Simulation summary

## GaAs, C on the As site, -1 charge state, T_d symmetry
HSE06 at r²SCAN's lattice results
mean distance from C to 4 Ga neighbours (for the defect's C, 64-site cell, one k-point): 2.052 Å